Calculated properties

formula & symmetry & system & functional & remark & result \\
\hline
dititanium nitride & P4$_{2}$/mnm & H hopping between interstitial positions, excluding tunneling effects, slowest principal axis of D, parallel to the (001) plane & r2SCAN + harmonic transition-state theory & not checked against measurements; rough, as the barrier is comparable to kT & log10 diffusivity (m²/s, T = 100 °C) -19.4; log10 diffusivity (m²/s, T = 400 °C) -13.7; log10 diffusivity (m²/s, T = 800 °C) -11.1; diffusion E$_{a}$ (local Arrhenius slope, 400 °C) 0.94 eV; log10 of the diffusion pre-exponential factor D$_{0}$ (m²/s) at 400 °C -6.7 \\
TiAl & P4/mmm & S migration by the interstitial mechanism, in the slowest direction, within the (001) plane & r2SCAN+rVV10 + harmonic transition-state theory on rescaled r2SCAN geometries and vibrations & not checked against measurements; run without spin, though r2SCAN would give the crystal moments; most of the impurity would be trapped at vacancies, so a measured diffusivity would be lower & log10 diffusivity (m²/s, T = 100 °C) -32.5; log10 diffusivity (m²/s, T = 400 °C) -20.5; log10 diffusivity (m²/s, T = 800 °C) -14.9; diffusion E$_{a}$ (local Arrhenius slope, 400 °C) 2.01 eV; log10 of the diffusion pre-exponential factor D$_{0}$ (m²/s) at 400 °C -5.5 \\
titanium mononitride & Fm-3m & Ar hopping between interstitial positions, stable configuration: substitutional Ar on the N sublattice plus the ejected N atom & RPBE + harmonic transition-state theory on rescaled r2SCAN geometries and vibrations & not checked against measurements; the small cell strains the interstitial, raising its energy; the small cell strains the saddle, raising its energy; most of the impurity would be trapped at vacancies, so a measured diffusivity would be lower & log10 diffusivity (m²/s, T = 100 °C) -29.7; log10 diffusivity (m²/s, T = 400 °C) -20.0; log10 diffusivity (m²/s, T = 800 °C) -15.5; diffusion E$_{a}$ (local Arrhenius slope, 400 °C) 1.61 eV; log10 of the diffusion pre-exponential factor D$_{0}$ (m²/s) at 400 °C -7.9 \\
excess oxygen atom in a-Ti$_{35}$Al$_{15}$N$_{50}$ & - & average over structural realizations, tunnelling omitted & PBEsol + harmonic transition-state theory on rescaled r2SCAN geometries and vibrations & not checked against measurements; the glass itself settled at a saddle, which makes this unsure; a most stable site has a host atom moved to another place, and a lower one may have been missed; leaves out a cell with no converged saddle; for H in metallic glasses such barriers are mostly above the measured ones; a learned potential made the glass; may be off by several orders of magnitude & log₁₀[D(25 °C)/(m²/s)] -62.2; log₁₀[D(100 °C)/(m²/s)] -51.0; log₁₀[D(400 °C)/(m²/s)] -31.2 \\
pentatitanium trisilicide & P6$_{3}$/mcm & O hopping between interstitial positions, direction of minimum diffusivity, lying in the (001) plane & r2SCAN+rVV10 + harmonic transition-state theory on rescaled r2SCAN geometries and vibrations & not checked against measurements & log10 diffusivity (m²/s, T = 100 °C) -71.3; log10 diffusivity (m²/s, T = 400 °C) -42.0; log10 diffusivity (m²/s, T = 800 °C) -28.4; diffusion E$_{a}$ (local Arrhenius slope, 400 °C) 4.87 eV; log10 of the diffusion pre-exponential factor D$_{0}$ (m²/s) at 400 °C -5.5 \\
Mo & Im-3m & B migration by the interstitial mechanism & PBEsol + harmonic transition-state theory on rescaled r2SCAN geometries and vibrations & the same calculation in r2SCAN missed its lab check on diffusivities & log10 diffusivity (m²/s, T = 100 °C) -23.1; log10 diffusivity (m²/s, T = 400 °C) -15.8; log10 diffusivity (m²/s, T = 800 °C) -12.3; diffusion E$_{a}$ (local Arrhenius slope, 400 °C) 1.23 eV; log10 of the diffusion pre-exponential factor D$_{0}$ (m²/s) at 400 °C -6.6 \\
ScAl & Pm-3m & O hopping between interstitial positions & r2SCAN + harmonic transition-state theory & not checked against measurements & log10 diffusivity (m²/s, T = 100 °C) -37.5; log10 diffusivity (m²/s, T = 400 °C) -23.6; log10 diffusivity (m²/s, T = 800 °C) -17.2; diffusion E$_{a}$ (local Arrhenius slope, 400 °C) 2.31 eV; log10 of the diffusion pre-exponential factor D$_{0}$ (m²/s) at 400 °C -6.3 \\
titanium disilicide & Fddd & O hopping between interstitial positions, slowest diffusion axis, ∥ [010], shortest cell edge a, longest c & RPBE + harmonic transition-state theory on rescaled r2SCAN geometries and vibrations & not checked against measurements; reaching this path from the most stable site may cost more & log10 diffusivity (m²/s, T = 100 °C) -12.7; log10 diffusivity (m²/s, T = 400 °C) -10.1; log10 diffusivity (m²/s, T = 800 °C) -8.9; diffusion E$_{a}$ (local Arrhenius slope, 400 °C) 0.43 eV; log10 of the diffusion pre-exponential factor D$_{0}$ (m²/s) at 400 °C -6.8 \\